First-principles data

When TaTiCo6 (I4mm) is calculated with vdW-DF, the net magnetic moment μ is 0.6 μB/atom.

We ran mBEEF on VTlS2O8 (C2/m, No. 12) and found that its largest local spin magnetic moment μ_spin is 1.930 μB.

When CdCo (P6/mmm, No. 191) (up-up-down spin configuration) is calculated with GGA-PBEsol, the mean nearest-neighbour (NN) spacing is 2.585 angstrom.

When MnPdO4 (P21/c) is calculated with SevenNet-l3i5 (machine-learned potential), the lowest q = 0 optical phonon frequency ν_opt (minus sign if imaginary) is 100.0 cm⁻¹.